Calculated properties

Task: estimate the DFT-HSE06 result for Sb on the In site (SbIn) in zinc-blende indium phosphide in F-43m (ground-state configuration in each charge state).
Answer: isotropic principal value of the elastic dipole (positive if it expands the crystal) (charge +2, Fermi level at the valence band top) 2.5 eV